Calculated properties

According to r²SCAN+rVV10, the reaction O-H* + TiI4 → O-TiI3* + HI on amorphous SiO2 with 4.1 OH per nm² (1.45 nm² cell) (remark: one patch of a glass that a learned potential made; the slab has a lower form) has a Bader partial charge on the reacting O atom in the transition-state structure of -1.43 e, a Bader partial charge on the reacting H atom in the transition-state structure of 0.51 e, a Bader partial charge on the reacting Ti atom in the transition-state structure of 1.80 e and a Bader partial charge on the reacting I atom in the transition-state structure of -0.55 e.